Computed values

Sn3Ge2C (space group I-4m2), -1% uniaxial strain along [001] by PET-OMAD-S (machine-learned potential) => lowest optical phonon frequency at Γ (imaginary shown as negative) 43.87 cm-1
Ga3AlN4 (space group R3m), -0.8% uniaxial strain along [11-20] by HSE => lowest optical phonon frequency at Γ (imaginary shown as negative) 107.4 cm-1
CaSr3Cl8 (space group I4/mmm, tetragonal) by r²SCAN => lowest optical phonon frequency at Γ (imaginary shown as negative) 33.62 cm-1
ZnCuSr2O4 (space group P4/mmm, tetragonal) by r²SCAN => lowest optical phonon frequency at Γ (imaginary shown as negative) 62.72 cm-1
Zn3AuIr2 (space group P4/mmm, tetragonal) by PET-OMAD-S (machine-learned potential) => lowest optical phonon frequency at Γ (imaginary shown as negative) 76.82 cm-1
HfPbSc2O6 (space group R3, rhombohedral), lattice parameters set to Sc2PbTiO6 values by r²SCAN => lowest optical phonon frequency at Γ (imaginary shown as negative) 90.89 cm-1, average high-frequency dielectric constant 4.995, n_avg (long-wavelength limit, mean over directions) 2.235, extraordinary minus ordinary refractive index -0.049
MoCr2Nb2Ta (space group Cmmm, orthorhombic), (010)-plane biaxial strain: +1.2% by r²SCAN => lowest optical phonon frequency at Γ (imaginary shown as negative) 63.43 cm-1
Ir2CuZn (space group P4mm), -1.5% uniaxial strain along [100] by r²SCAN => lowest optical phonon frequency at Γ (imaginary shown as negative) 106.1 cm-1
VK3S2Se2 (space group Cmm2, orthorhombic) by r²SCAN => lowest optical phonon frequency at Γ (imaginary shown as negative) 26.63 cm-1, average high-frequency dielectric constant 2.069, n_avg (long-wavelength limit, mean over directions) 1.438
SnCdCu2S2Se2 (space group C2, monoclinic) by GGA-PBEsol => lowest optical phonon frequency at Γ (imaginary shown as negative) 51.65 cm-1
CrNb3 (space group Immm, orthorhombic) by GGA-PBEsol => lowest optical phonon frequency at Γ (imaginary shown as negative) 168.0 cm-1
GaAl2In3Sb6 (space group P31m, trigonal), (0001)-plane biaxial strain: -0.75% by SevenNet-0 (machine-learned potential) => lowest optical phonon frequency at Γ (imaginary shown as negative) 42.82 cm-1
PdSe2 (space group P2_1/c, monoclinic), (001)-plane biaxial strain: +1% by r2SCAN+rVV10 => lowest optical phonon frequency at Γ (imaginary shown as negative) 75.73 cm-1
Zn2CuPd (space group Fm-3m, cubic) by GAM => lowest optical phonon frequency at Γ (imaginary shown as negative) 144.3 cm-1
Ir2HfSi2 (space group I4/mmm, tetragonal), lattice parameters set to HfNi2Si2 values by r²SCAN => lowest optical phonon frequency at Γ (imaginary shown as negative) 111.6 cm-1
ScZn2 (space group P6/mmm), -2% biaxial strain in the (0001) plane by GGA-PBEsol => lowest optical phonon frequency at Γ (imaginary shown as negative) 114.6 cm-1